First-principles data

HSE gives the titanium-oxygen pair (Ti_Zr–O_i) in m-ZrO2 (charge +1, spin 1/2, about C1 symmetry, nucleus: Zr with 8 O at 2.05 to 2.78 Å, 2.78 Å from the atom with the most spin) a quadrupole interaction constant eQV_zz/h for zirconium-91 of -39.7 MHz, an EFG asymmetry (V_xx − V_yy)/V_zz of 0.57, a spin-up minus spin-down electron count in the atom's Voronoi cell of -0.005 electrons, a PAW-sphere p spin population of the atom of 0.001 electrons and a d-projected spin magnetization within the atom's PAW sphere of -0.005 electrons.